With r2SCAN+rVV10, we obtain for P$_{2}$Se$_{7}$ in P$\bar{1}$ a bulk over shear modulus of 1.62, a longitudinal sound speed of 2.52 km/s, a transverse sound speed of 1.46 km/s, a mean sound speed of 1.62 km/s, a Debye temperature of 161 K and a minimum lattice thermal conductivity of 0.34 W/(m K).